Calculated properties

| compound | space group | system | method | result | observed |
|---|---|---|---|---|---|
| rhombohedral Co3InO6 | R3 | - | WC | hole effective mass mh* harmonically averaged over directions 3.889 mₑ | - |
| BCT-zinc monoxide | - | (001) biaxial strain, ε = +3% | revPBE+D3(BJ) | hole effective mass mh* harmonically averaged over directions 0.414 mₑ; energy difference ΔE with respect to the unstrained lattice 8.957 meV atom⁻¹; mean biaxial stress (tension positive) 3.895 GPa | unstrained ZnO (P63mc): hole mass = 0.59 m_e (overall value) |